dehydrated a-SiO₂ (strained, exposed Si sites, 1.4 free OH nm⁻²), O atom (in C5H7O2; bonded to C, and to Si of the surface; O-C 1.27 Å, O-surface Si 1.92 Å) of reacted acetylacetone (enol) (split into C5H7O2 (on Si) and H (on O)), θ = 0.69 nm⁻²; r2SCAN on r2SCAN+rVV10 geometries (remark: one small patch, and a learned potential made the glass; the surface is metastable, as it has a lower form; other products may be lower); ground-state Bader charge of O: -1.29 e; q_Bader(O) with the core hole (hole charge included): -0.78 e; Bader electron gain ΔN of the adsorbate in response to core ionization (overestimates the transferred charge): 0.12